[G₀W₀@r²SCAN] As1 Na1 (space group P212121), start: r²SCAN: least direct gap by G0W0 from r2SCAN = 1.46 eV, excess of the least direct gap over the band gap by G0W0 from r2SCAN = 0.05 eV
[DFT-r2SCAN] MnFe3B (space group Cmcm): magnetic moment = 2.0 μB per atom